Computed values

Formula & Symmetry & measured & Method & Result \\
\hline
TiCu2Au & F-43m & - & r2SCAN meta-GGA & cell volume per atom 14.2 Å3/atom \\
YGa$_{2}$Al$_{2}$ & I4/mmm, no. 139 & - & r2SCAN meta-GGA & cell volume per atom 18.8 Å3/atom \\
Pb$_{2}$Ni(PO$_{4}$)$_{2}$ & P2$_{1}$/c, no. 14 & - & HSE06 hybrid DFT & theoretical minimum vertical gap between the valence and conduction bands 5.07 eV; theoretical SOC-corrected band gap 4.75 eV \\
C$_{10}$H$_{22}$O$_{4}$ & P2$_{1}$/c, no. 14 & - & HSE06 hybrid DFT & theoretical minimum vertical gap between the valence and conduction bands 7.57 eV; theoretical SOC-corrected band gap 7.44 eV \\
Ca$_{2}$CoSbO$_{6}$ & P2$_{1}$/m, no. 11 & - & r2SCAN+U & elastic stiffness constant C$_{44}$ 102 GPa; elastic stiffness constant C$_{55}$ 70.2 GPa; elastic stiffness constant C$_{66}$ 85.4 GPa; elastic stiffness constant C$_{15}$ 0.7 GPa; elastic stiffness constant C$_{25}$ -4.7 GPa; elastic stiffness constant C$_{35}$ -0.5 GPa \\
Ni$_{3}$Zn$_{2}$As & R-3m, no. 166 & - & r2SCAN meta-GGA & number of electrons in occupied 3d states per Ni atom 9.0; Ni 3d-band center vs. E$_{F}$ (occupied states) -2.18 eV; number of electrons in occupied 3d states per Zn atom 10; Zn 3d-band center vs. E$_{F}$ (occupied states) -7.65 eV; number of electrons in occupied 4s states per As atom 1.6; As 4s-band center vs. E$_{F}$ (occupied states) -13.02 eV \\
FrCeS$_{2}$ & R-3m, no. 166 & - & r2SCAN+rVV10 & electron effective mass in the ab plane 0.66 m₀; electron effective mass along [001] 0.70 m₀ \\
ZrRh4Sn6 & I-42m & - & r2SCAN meta-GGA & real part of the dielectric function at 633 nm 13; Im(ε) at 633 nm 17 \\
TiTaW$_{4}$ & Cmmm, no. 65 & - & r2SCAN meta-GGA & bulk modulus 253 GPa \\
Ta5Nb6Pt & Immm & - & r2SCAN meta-GGA & mean Bader charge on tantalum atoms -0.03 e; mean Bader charge on niobium atoms 0.33 e; mean Bader charge on platinum atoms -1.81 e \\
CmBr2Cl & Pm & - & r2SCAN+rVV10 & electron m* (∥ b) 33 m₀ \\
Ta3Se2 & Aem2 & - & r2SCAN+rVV10 & hole effective mass along the c axis 0.41 m₀; a-axis hole effective mass 0.99 m₀; hole mass along the b-axis 2.3 m₀ \\
YNiAl & P-62m, no. 189 & - & r2SCAN meta-GGA & yttrium 4d density of states at the Fermi energy per eV per yttrium atom 0.87; nickel 3d density of states at the Fermi energy per eV per nickel atom 0.50; aluminum 3p density of states at the Fermi energy per eV per aluminum atom 0.67 \\
La$_{2}$In$_{3}$Ge$_{2}$ & C2/m, no. 12 & - & r2SCAN meta-GGA & interband imaginary permittivity ε″ at 3 eV 16; interband imaginary permittivity ε″ at 5 eV 7.9 \\
Ta$_{6}$Mo & C2/m, no. 12 & - & r2SCAN meta-GGA & N(E$_{F}$) with SOC 1.06 per eV per atom \\
BaSeO$_{3}$ & P2$_{1}$/c, no. 14 & - & r2SCAN meta-GGA & E(VB) − E(VB−1) 0.00 eV \\
V$_{5}$Mn$_{4}$Co & P4/mmm, no. 123 & - & r2SCAN meta-GGA & μ_Co 1.21 Bohr magnetons \\
MgPd$_{3}$Au$_{2}$ & P-62m, no. 189 & - & r2SCAN meta-GGA & real part of the dielectric function at 633 nm -6.1; Im(ε) at 633 nm 17 \\
Ca2Rh5InAs2 & P4/mbm & - & r2SCAN meta-GGA & mean atoms-in-molecules (AIM) basin volume for Ca 12.3 Å3; mean atoms-in-molecules (AIM) basin volume for Rh 19.7 Å3; mean atoms-in-molecules (AIM) basin volume for In 18.4 Å3; mean atoms-in-molecules (AIM) basin volume for As 15.2 Å3 \\
SrLaNiO4 & Cmcm & - & r2SCAN+U & theoretical band gap of the insulating spin channel 2.45 eV \\
RhTe5 & Cmmm & - & r2SCAN+rVV10 & electric field gradient (EFG) V$_{zz}$ at rhodium nuclei 7.90 ×10²¹ V/m²; η$_{Q}$(Rh) 0.05 \\
hexagonal LiZnSb & P6$_{3}$mc, no. 186 & - & r2SCAN meta-GGA & mean atoms-in-molecules (AIM) basin volume for Li 4.0 Å3; mean atoms-in-molecules (AIM) basin volume for Zn 18.6 Å3; mean atoms-in-molecules (AIM) basin volume for Sb 38.0 Å3 \\
Cs4La3BiS8 & R-3m & - & r2SCAN+rVV10 & E(VB) − E(VB−1) 0.22 eV \\
Na$_{4}$SnO$_{4}$ & P-1, no. 2 & - & r2SCAN with spin–orbit coupling & spin-splitting energy ΔE (VB) 0.00 meV; valence-band spin-splitting coefficient α 0.00 eV Å; spin splitting of the conduction band 0.00 meV; conduction-band spin-splitting coefficient α 0.00 eV Å \\
Mn5Si3 & Cmmm & Mn5Si3 (P63/mcm): formation enthalpy -231 kJ/mol, or -0.299 eV/atom (298 K) & r2SCAN meta-GGA & formation enthalpy -0.26 eV/atom \\
PdTi$_{3}$S$_{6}$ & R-3, no. 148 & - & r2SCAN meta-GGA & plasma frequency ω$_{p}$ 1.82 eV; rms band velocity at the Fermi level 3.11 ×10⁵ m/s; product of resistivity and mean free path 47.9 ×10⁻¹⁶ Ω m²; smallest intraband plasma frequency 1.59 eV; highest plasma frequency ω$_{p}$ in any direction 2.20 eV; product of bulk resistivity and mean free path (ρ$_{0λ}$) along the optimal axis 33.9 ×10⁻¹⁶ Ω m² \\
NiCaP4O12 & No. 15 & - & r2SCAN+U & formation enthalpy -2.52 eV/atom \\
Rb$_{3}$ErTm$_{2}$Te$_{6}$ & C2/m, no. 12 & - & r2SCAN+rVV10 & effective electron mass in the a direction 0.40 m₀; electron m* (∥ b) 0.40 m₀; conduction-band effective mass normal to the (001) plane 0.71 m₀ \\
Lu$_{5}$Re$_{2}$O$_{12}$ & C2/m, no. 12 & - & r2SCAN meta-GGA & mean atoms-in-molecules (AIM) basin volume for Lu 11.9 Å3; mean atoms-in-molecules (AIM) basin volume for Re 10.1 Å3; mean atoms-in-molecules (AIM) basin volume for O 13.1 Å3 \\
LaNiOs & Imma, no. 74 & - & r2SCAN meta-GGA & volume magnetization μ$_{0M}$ 0.022 T; spin polarization at E$_{F}$ -13 % \\
Na$_{2}$CeVF$_{8}$ & P2/m, no. 10 & - & r2SCAN+U & distance between the nearest vanadium and fluorine atoms 1.90 Å; distance between the nearest sodium and fluorine atoms 2.28 Å; distance between the nearest cerium and fluorine atoms 2.31 Å \\
MgZn3Se4 & I-42m & - & r2SCAN meta-GGA & K/G 2.37; longitudinal acoustic velocity 4.49 km/s; transverse sound velocity 2.33 km/s; average speed of sound 2.61 km/s; Θ$_{D}$ 271 K; κ$_{L}$,min 0.62 W/(m K) \\